DFT results

## YZrMn4Ge4 [P4/mmm]
DFT (r2SCAN) results
interband ε2 (0.5 eV): 49
interband ε2 (0.75 eV): 36
interband ε2 (1 eV): 32
interband ε2 (1.25 eV): 20
interband ε2 (1.5 eV): 18
interband ε2 (2 eV): 18